Computed values

formula & system & method & remark & result \\
\hline
the reaction Si3H8* → SiH3SiHSiH3* + H* on Co/Si-terminated CoSi2(110) & - & optB88-vdW//rev-vdW-DF2 & the same calculation in rev-vdW-DF2 missed its lab check; a lower path, on which other bonds change too, may exist; it probably has a faster way to split; only an estimate, as no saddle converged; a reactant or product has no intact minimum & transition-state level on the energy profile, with the gas-phase reactant as zero -0.37 eV \\
w-Ga0.75Sc0.25N:Lu with Lu at 16.7% of cation sites & cell and ions relaxed to zero stress, single Ga28Sc12Lu8N48 SQS cell & r2SCAN+rVV10 & not checked against measurements & longitudinal bulk acoustic wave velocity along the c axis, open circuit 6.06 km/s \\
freestanding (110)-oriented Hf0.5Zr0.5O2 thin film 16 cation layers thick, cut from the ferroelectric orthorhombic Pca2_1 phase & polarization along the c axis, alternating Hf/Zr layers, bare surfaces & r2SCAN+rVV10 & not checked against measurements & mean cation q_Bader (cation layer 1 from the surface, two-face average) 2.59 e; mean cation q_Bader (cation layer 2 from the surface, two-face average) 2.66 e; mean cation q_Bader (cation layer 3 from the surface, two-face average) 2.67 e; mean cation q_Bader (cation layer 4 from the surface, two-face average) 2.67 e; mean cation q_Bader (cation layer 5 from the surface, two-face average) 2.67 e; mean cation q_Bader (cation layer 6 from the surface, two-face average) 2.67 e \\
non-crystalline In–Ga–Zn oxide with [In]:[Ga]:[Zn] = 1:3:2 & O atom (bonded to 2 Ga and 1 Zn at 1.83 to 1.99 Å) (the lower in coupling of 2 such), non-defective cell, melt-quench realization 4 & HSE06 on r2SCAN geometries & such values missed their lab check; a learned potential made the glass & C_Q(¹⁷O) 3.12 MHz \\
amorphous In-Ga-Zn oxide (In:Ga:Zn = 1:4:1) & Ga atom (bonded to 5 O; 2.42 Å from the defect) at interstitial H (charge +1; as a hydroxyl; nearest metals Ga at 2.4 Å, Ga at 2.6 Å, In at 2.6 Å, Ga at 2.8 Å and Ga at 2.9 Å) & r2SCAN & such values missed their lab check; a learned potential made the glass; includes a lasting rearrangement of the glass & ⁷¹Ga quadrupole coupling constant (C_Q) 16.1 MHz; asymmetry parameter η of the electric field gradient tensor 0.37 \\
single Cl adatom on a freestanding 1T-HfSe2 monolayer & - & HSE06 & depends on the cell's size; not checked against measurements & neutral defect formation energy referenced to Cl2 gas 0.43 eV \\
interstitial C at the asymmetric 35.4° grain boundary (1 -4 1)/(-11 -4 5) (Σ27) in fcc Rh & site ranked 2 of 129 from the most stable by a learned potential, 1.09 solute atoms per nm² & r2SCAN & - & minimum C-Rh internuclear distance 1.97 Å; carbon solute charge by Bader partitioning -0.54 e; V_Voronoi(C solute) 9.6 Å^3 \\
non-crystalline In–Ga–Zn oxide with [In]:[Ga]:[Zn] = 1:2:1 & In atom (neighbours O at 2.10, 2.17, 2.17, 2.25, 2.28 and 2.38 Å; nearest metal Ga at 3.05 Å; 4.31 Å from the defect) at an O vacancy (charge +1; the missing O was bonded to 1 In and 2 Ga; nearest metals Ga at 1.6 Å, Ga at 2.8 Å, In at 2.8 Å, In at 2.9 Å and Zn at 3.2 Å) & r2SCAN & not checked against measurements; a learned potential made the glass; this method's Ga and In couplings were 30 to 70% too small in two measured radicals; the isotropic part lacks core polarization; this form is never the stable one in HSE06 & A_iso(¹¹⁵In) 125 MHz; weakest principal hyperfine coupling to the indium-115 nucleus 124 MHz; ¹¹⁵In A-tensor principal value (middle by absolute value) 124 MHz; ¹¹⁵In hyperfine coupling tensor principal component (largest in magnitude) 127 MHz \\
gas-phase reaction GeH3I → GeH3 + I & - & r2SCAN-D4//PBE0-D3(BJ) & - & bond-breaking enthalpy at 298 K 268.0 kJ mol⁻¹ \\
InGaZnO4 in the amorphous phase & Zn atom (bonded to 4 O; 3.83 Å from the defect) at an O vacancy holding one H (charge +1; as H on metal; the missing O was bonded to 1 In and 2 Zn; nearest metals Zn at 2.0 Å, In at 2.1 Å, Zn at 2.3 Å, Ga at 2.8 Å and Ga at 3.0 Å) & r2SCAN & not checked against measurements; a learned potential made the glass; without the cell's charged background, about 0.2 eV higher per unit of positive charge; with the core hole its sign may differ & initial-state zinc 1s core-electron binding energy minus its mean value in the film without defects 0.15 eV; initial-state ΔBE(Zn 1s) vs. the same atom without the defect 0.09 eV \\
hydroxylated monoclinic ZrO2(-111), with 2.3 terminal OH, 2.3 bridging OH and 2.3 H2O per nm² & etch step *Zr + *OH + HBr(g) → *Zr-Br + H2O(g) (HBr turning OH into H2O), in-plane cell area of 1.33 nm² & rev-vdW-DF2//r2SCAN+rVV10 & not checked against measurements; no saddle was found & ΔE_overall (maximum of later-state minus earlier-state energy, incl. desorption) 1.05 eV \\
Pd_W in free-standing monolayer 2H-WSe2 & - & HSE06 & such values missed their lab check & (+/0) CTL above the VBM 0.32 eV; (+/0) CTL below the CBM 1.75 eV; CTL (+1/0) w.r.t. vacuum -5.15 eV; (0/-) CTL above the VBM 1.37 eV; (0/-) CTL below the CBM 0.70 eV; CTL (0/-1) w.r.t. vacuum -4.10 eV \\